DFT results

* substitutional C on the O site plus added F near the a-SiO<sub>2</sub>/a-InGaZnO<sub>4</sub> heterointerface (interface model 2), d<sub>int</sub> = 3.7 Å (in a-InGaZnO<sub>4</sub>, from interface #1): HSE06 hybrid DFT (remark: one site in one model; includes a wider rearrangement of the stack; an unsure charge correction; not checked against measurements) E<sub>b</sub> (positive if bound) vs. interstitial F 7.0 Å into amorphous InGaZnO<sub>4</sub>, E<sub>F</sub> at the valence band maximum of amorphous InGaZnO<sub>4</sub> 1.68 eV, E<sub>b</sub>(F) referenced to F interstitial 7.0 Å inside a-InGaZnO<sub>4</sub>, bound > 0, E<sub>F</sub> = midgap of a-InGaZnO<sub>4</sub> 1.68 eV, binding energy of F relative to interstitial F at 7.0 Å into the amorphous InGaZnO<sub>4</sub>, positive for bound, E<sub>F</sub> at the a-InGaZnO<sub>4</sub> CBM 1.68 eV